Simulation summary

BaGdAgSeS2 [Cmcm]
functional: r2SCAN+rVV10
electric field gradient (EFG) V_zz at silver nuclei: 3.91 ×10²¹ V/m²
η of the EFG at Ag: 0.85
electric field gradient (EFG) V_zz at barium nuclei: 1.78 ×10²¹ V/m²
η of the EFG at Ba: 0.49
absolute value of the nuclear quadrupole coupling constant of barium: 10.2 MHz
max. NQR freq. (Ba): 5.28 MHz

GeP [R-3m]
functional: r2SCAN+rVV10
electric field gradient (EFG) V_zz at germanium nuclei: -1.49 ×10²¹ V/m²
η of the EFG at Ge: 0.00
absolute value of the nuclear quadrupole coupling constant of germanium: 7.07 MHz
max. NQR freq. (Ge): 1.18 MHz
electric field gradient (EFG) V_zz at phosphorus nuclei: -5.48 ×10²¹ V/m²
η of the EFG at P: 0.00

InScZnF6 [P312, no. 149]
functional: r2SCAN
electric field gradient (EFG) V_zz at zinc nuclei: 0.85 ×10²¹ V/m²
η of the EFG at Zn: 0.00
absolute value of the nuclear quadrupole coupling constant of zinc: 2.49 MHz
max. NQR freq. (Zn): 0.748 MHz
electric field gradient (EFG) V_zz at scandium nuclei: 1.24 ×10²¹ V/m²
η of the EFG at Sc: 0.00

Au2Pd6Ti [Fmmm, no. 69]
functional: r2SCAN
electric field gradient (EFG) V_zz at titanium nuclei: 0.66 ×10²¹ V/m²
η of the EFG at Ti: 0.67
absolute value of the nuclear quadrupole coupling constant of titanium: 3.96 MHz
max. NQR freq. (Ti): 0.809 MHz

ordered CaAs0.5P0.5 [P3m1, no. 156]
functional: r2SCAN+rVV10
electric field gradient (EFG) V_zz at arsenic nuclei: 35.1 ×10²¹ V/m²
η of the EFG at As: 0.00
absolute value of the nuclear quadrupole coupling constant of arsenic: 264 MHz
max. NQR freq. (As): 132 MHz
electric field gradient (EFG) V_zz at phosphorus nuclei: 13.4 ×10²¹ V/m²
η of the EFG at P: 0.00

Y6Rh5In [Immm]
functional: r2SCAN
electric field gradient (EFG) V_zz at indium nuclei: -2.12 ×10²¹ V/m²
η of the EFG at In: 0.11
absolute value of the nuclear quadrupole coupling constant of indium: 39.5 MHz
max. NQR freq. (In): 6.58 MHz

Sn2IrLa4 [C2/m, no. 12]
functional: r2SCAN
electric field gradient (EFG) V_zz at tin nuclei: 20.3 ×10²¹ V/m²
η of the EFG at Sn: 0.12

RhNi2Ge [P21, no. 4]
functional: r2SCAN
electric field gradient (EFG) V_zz at rhodium nuclei: -2.16 ×10²¹ V/m²
η of the EFG at Rh: 0.66
electric field gradient (EFG) V_zz at germanium nuclei: -3.19 ×10²¹ V/m²
η of the EFG at Ge: 0.82
absolute value of the nuclear quadrupole coupling constant of germanium: 15.1 MHz
max. NQR freq. (Ge): 2.37 MHz